When the (100) surface of TaAs2 (space group I4/mmm) (10.2 Å film) is calculated with DFT-HSE06, the computed band gap is 0.00 eV.

When MoWSb3 (space group Cm, monoclinic) is calculated with DFT-PBEsol, the density of states within about 0.4 eV of the Fermi level is 0.488 states/eV per atom and the energy of mixing from Mo2Sb3 and W2Sb3 in the C2/m structure is 1.879 meV/atom.

We ran BEEF-vdW on a Ti substitutional on Ta (TiTa) in TaNb2AlB8 (space group P6/mmm, hexagonal) (1 in 4) and found that its density of states within about 0.4 eV of the Fermi level is 0.255 states/eV per atom.

When Ti2Co3Ni4Al5 (space group P4mm, tetragonal) is calculated with rSCAN (remark: doubtful: it includes the strain energy of another functional's geometry), the energy of formation is -0.55 eV/atom.

We ran DFT (LDA) on Ba2Mg6Si2Ge (space group Amm2, orthorhombic) (remark: doubtful: it includes the strain energy of another functional's geometry) and found that its energy of formation is -0.29 eV/atom.

When a Mg substitutional on Sn (MgSn) (next to 4 Ge) in Si3Ge2Sn (space group Cm, monoclinic) (1 in 6) is calculated with DFT-r2SCAN, the lattice constant a is 17.89 Å, the lattice constant b is 3.909 Å, the lattice constant c is 8.088 Å, the mean distance from the doped site to its 4 nearest neighbours is 2.552 Å and the change in volume per atom is -0.589 %.

When a (110)-oriented surface of VRuGa (space group I4mm, tetragonal) (10.6 Å film) is calculated with SG4 (remark: doubtful: it includes the strain energy of another functional's geometry), the surface energy is 2.05 J/m2.

When a thin (0001)-oriented layer of germanium nitride (Ge3N4) (about 8 Å thick, with As for the outermost N) is calculated with DFT-HSE06, the computed smallest direct gap is 2.118 eV.

We ran DFT-PBEsol on an Ir substitutional on Pt (IrPt) in Pt2PdAl (space group P4/mbm, tetragonal) (1 in 16) and found that its substitution energy is 0.57 eV.

When a (010)-oriented surface of CuInSTe (space group Cc, monoclinic) (4.1 Å film) is calculated with DFT-PBEsol, the electron affinity is 3.83 eV.

We ran DFT (LDA) on MgAgLa4HgSn (space group Pmmm, orthorhombic) and found that its energy of formation is -0.42 eV/atom.

When a Ca substitutional on Sc (CaSc) in Sc2CdSe4 (space group I41/amd, tetragonal) (1 in 8) is calculated with DFT-PBEsol, the substitution energy is 1.18 eV.

We ran DFT-r2SCAN on neutral antisite Co on the Hf sublattice (CoHf) in HfFeCo4 (space group F-43m, cubic) (24-atom cell, from the pure elements) and found that its defect formation energy is 1.63 eV.

When a Cd substitutional on Al (CdAl) (next to 8 Al and 4 Ti) in TiTaAl4 (space group I-4m2, tetragonal) (1 in 16) is calculated with HSE12s, the density of states within about 0.4 eV of the Fermi level is 0.387 states/eV per atom.

We ran MACE-MPA-0 (machine-learned potential) on Y5SnS4 (space group I4/m, tetragonal) and found that its elastic constant C44 is 28.48 GPa, its Poisson's ratio (Hill average) is 0.252, its longitudinal speed of sound in a polycrystal is 5.271 km/s, its transverse speed of sound in a polycrystal is 3.036 km/s and its elastic Debye temperature is 352.8 K.

We ran DFT-PBEsol on a (101)-oriented surface of Hf3Mn2Pd (space group P4/mmm, tetragonal) (9.0 Å film) and found that its net moment is 0.37 μB/atom.

When PtSbSe (space group P3m1, trigonal) is calculated with DFT-r2SCAN, the density of states within about 0.2 eV of the Fermi level is 0.412 states/eV per atom and the mean Fermi velocity is 7.244 10⁵ m/s.

We ran DFT-PBEsol on ordered Zr0.75Ti0.25SiO4 (space group C2, monoclinic) (remark: doubtful: it relaxed to a cell whose proportions differ from the given one's by over 8%) and found that its hole mass (harmonic mean over directions) is 1.488 m_e and its energy of mixing from ZrSiO4 and TiSiO4 in the I41/a structure is 12.57 meV/atom.

We ran HISS on In substituting for Pb in CsKCdPb (space group Ama2) (1 in 8) and found that its net spin moment of the cell is 1 μB and its largest spin moment on one atom is 0.149 μB.

We ran PBEsol+U on the (0001) surface of AmCl3 (space group P63/m) (4.1 Å film) and found that its computed band gap is 2.23 eV.

When Ti2ZrMoSe8 (space group C2/m, monoclinic) is calculated with HSEsol, the net moment is 0.19 μB/atom.

When a neutral vacancy on the Al sublattice (VAl) (site 1 of 3) in Sr2Zn3InAl4 (space group P-4m2, tetragonal) (30-atom cell, from the pure elements) is calculated with DFT-PBEsol, the defect formation energy is 1.62 eV.

When Cs2AgCl3 (space group Pnma, orthorhombic) is calculated with DFT-HSE06, the computed widest gap near the Fermi level is 4.459 eV and the computed gap between filled and empty levels is 4.459 eV.

We ran PET-OMat-S+D3(BJ) (machine-learned potential) on an In substitutional on Sc (InSc) in RbScGeBr6 (space group P312, trigonal) (1 in 6) and found that its substitution energy is 3.67 eV.